We ran r2SCAN meta-GGA on Cd2S4Si [No. 62] and found that its theoretical E_g^dir is 2.17 eV.
We ran a learned potential, on slabs that it relaxed and DFT didn't on B2Fe2Ga [No. 65] and found that its weighted surface energy ⟨γ⟩ from the Wulff construction (slabs optimised with an ML potential, not with DFT) is 2.04 J/m^2, its area fraction of the dominant facet family in the Wulff shape (MLIP-relaxed slabs, no DFT relaxation) is 36 %, its flatness of the equilibrium crystal shape from slabs relaxed with a machine-learning potential rather than DFT is 1.06, its equilibrium morphology elongation (slabs optimised with an ML potential, not with DFT) is 1.15 and its equilibrium morphology sphericity (slabs optimised by ML potential, not by DFT) is 0.94.
We ran DD-r²SCANH with spin-orbit coupling on Al2O6Te [No. 62] and found that its theoretical bandgap is 6.47 eV.
We ran HSE06 hybrid DFT on LaNbO6SrZn [No. 4] and found that its theoretical bandgap is 5.14 eV.
When MgN2Ti [No. 166] is calculated with r2SCAN meta-GGA, the ρ_calc is 4.26 g/cm³, the energy above the convex hull of competing phases is -119 meV atom⁻¹ and the cohesive energy (E_coh) is 5.56 eV/atom.
We ran r²SCAN+U on La3O7W [No. 11] and found that its ρ_calc is 7.24 g/cm³ and its energy above the convex hull of competing phases is 10 meV atom⁻¹.
We ran r2SCAN meta-GGA on Ga2Ni3Zn [No. 187] and found that its formation energy from the elements is -0.31 eV/atom.
When Hg2In8S13Se3Sn [No. 8] is calculated with r²SCAN+rVV10, the volume is 23.7 A^3/atom.